Calculated properties

We ran r2SCAN+rVV10 on a neutral Zn vacancy (VZn) (site 2 of 3) in Zn₃Al₂O₆ [R3m] (44-atom cell, from the pure elements) (remark: doubtful: it includes the strain energy of another functional's geometry) and found that its ΔE_f is 6.0 eV. We ran PBEsol on a neutral Au vacancy (VAu) in La₂Rh₃Au [R-3m] (24-atom cell, from the pure elements) and found that its ΔE_f is 2.4 eV. When a neutral Al-on-As antisite (site 2 of 2) in Al7As4Sb3 [Imm2] (28-atom cell, from the pure elements) is calculated with PBEsol (remark: doubtful), the ΔE_f is 3.3 eV. When a neutral Hg-on-Zn antisite in Hg2Zn2OF6 [Fd-3m] (44-atom cell, from the pure elements) is calculated with r2SCAN+rVV10, the ΔE_f is 3.9 eV. We ran mBEEF on a neutral Sb-on-Sc antisite defect (SbSc) (next to 6 Sb) in Sc₃Sb₂S [P-3m1] (24-atom cell, from the pure elements) (remark: doubtful: it includes the strain energy of another functional's geometry) and found that its ΔE_f is 3.2 eV. We ran PET-OMat-S (machine-learned potential) on a neutral N vacancy (Vac_N) (site 4 of 5) in Ta₂NbV₂N₅ [P3m1] (40-atom cell, from the pure elements) and found that its ΔE_f is 3.6 eV. We ran r2SCAN+SOC on a neutral Ge vacancy (VGe) (4-fold site) in La₂NbIr₄Ge₃ [P-4m2] (30-atom cell, from the pure elements) (remark: doubtful: it includes the strain energy of another functional's geometry) and found that its ΔE_f is 3.4 eV. When a neutral Ti vacancy (VTi) (site 1 of 2) in Ti₃NbPt₁₂ [P4/mmm] (32-atom cell, from the pure elements) is calculated with PBEsol, the ΔE_f is 2.8 eV. We ran PBEsol on a neutral Pb vacancy (VPb) in caesium lead triiodide [Cmcm] (30-atom cell, from the pure elements) and found that its ΔE_f is 3.4 eV. When a neutral Al vacancy (VAl) (4-fold site) in CePtAl₄Ge₂ [R-3m] (32-atom cell, from the pure elements) is calculated with PBEsol, the ΔE_f is 1.9 eV. We ran HSE06 on a neutral Mg vacancy (next to 2 Al, 6 Ga and 4 Mg) in Mg6Ga5Al [Immm] (36-atom cell, from the pure elements) (remark: doubtful: it includes the strain energy of another functional's geometry) and found that its ΔE_f is 0.6 eV. When a neutral Hg-on-Cd antisite defect (HgCd) (site 1 of 2) in Cd₂HgZn₃Se₆ [Cm] (36-atom cell, from the pure elements) is calculated with PET-OMAD-S (machine-learned potential), the ΔE_f is 0.7 eV. We ran SCAN on a neutral Sn vacancy (VSn) in CrSnO₂ [R-3m] (28-atom cell, from the pure elements) (remark: doubtful: it includes the strain energy of another functional's geometry) and found that its ΔE_f is 0.3 eV. When a neutral Ir vacancy (VIr) (site 2 of 2) in Y₂Ir₄RhB₄ [Fmmm] (33-atom cell, from the pure elements) is calculated with MS-B86bl (remark: doubtful: it includes the strain energy of another functional's geometry), the ΔE_f is 2.8 eV. When a neutral Pd vacancy (VPd) (next to 8 Mg and 6 Pd) in Mg₂ScPd₃ [P4/mmm] (48-atom cell, from the pure elements) is calculated with r2SCAN+D3(BJ), the ΔE_f is 1.7 eV. When a neutral Pd vacancy (VPd) (site 1 of 5) in La₃TiPd₁₂ [P4/mmm] (32-atom cell, from the pure elements) is calculated with r2SCAN, the ΔE_f is 1.3 eV. When a neutral Al-on-Ga antisite defect (AlGa) (site 1 of 3) in InGa₃AlSb₅ [P1] (30-atom cell, from the pure elements) is calculated with PBEsol, the ΔE_f is 0.0 eV. When a neutral native In interstitial (Inᵢ) in In₂AlAsSb₂ [I-4m2] (30-atom cell, from the pure elements) is calculated with AM05 (remark: doubtful: it includes the strain energy of another functional's geometry), the ΔE_f is 1.7 eV. We ran r2SCAN on a neutral Zn vacancy (VZn) in Fe₂ZnAl [P4/mmm] (32-atom cell, from the pure elements) and found that its ΔE_f is 1.4 eV. When a neutral Sc vacancy (VSc) (next to 6 N) in Sc₃SnCN [P-3m1] (36-atom cell, from the pure elements) is calculated with optB88-vdW (remark: doubtful: it includes the strain energy of another functional's geometry), the ΔE_f is 4.3 eV. We ran PBEsol on a neutral vanadium vacancy (Vac_V) in TaNb₂VN₄ [P3m1] (32-atom cell, from the pure elements) and found that its ΔE_f is 4.3 eV. We ran HSE06 on a neutral Rh vacancy (next to 1 Au and 6 La) in La6Rh2CoAu [R3] (30-atom cell, from the pure elements) (remark: doubtful: it includes the strain energy of another functional's geometry) and found that its ΔE_f is 1.9 eV. We ran AM05 on a neutral Si vacancy in Nb4AuSiC2 [P-6m2] (32-atom cell, from the pure elements) (remark: doubtful: it includes the strain energy of another functional's geometry) and found that its ΔE_f is 2.2 eV. When neutral H in an interstitial position (Hᵢ) in KNa₂Cu₃P₂ [R-3m] (32-atom cell, from the pure elements) is calculated with MACE-MPA-0 (machine-learned potential), the ΔE_f is 0.5 eV.